{"compound": "Os2B3C", "space_group": "Pmn2_1", "system": "pressurized to 8 GPa", "method": "r2SCAN", "calculated band gap [eV]": 0.00}
{"compound": "ordered Ta0.25Nb0.75As0.5P0.5", "space_group": "Cm", "method": "PBEsol", "calculated band gap [eV]": 0.00}